r²SCAN+SOC gives a neutral tin vacancy (site 1 of 5) in Au3Cu3PdSn5 (Cm, #8) (36-atom cell) (remark: doubtful: a label or description may not fit the structure that was computed) a density of electronic states g(E) within roughly 0.4 eV on either side of the Fermi level of 0.403 states/eV per atom.

SCAN+rVV10 gives a neutral Y-on-In antisite in YInGeS4 (P21) (28-atom cell, from the pure elements) (remark: doubtful: it includes the strain energy of another functional's geometry) a formation energy of -2.74 eV.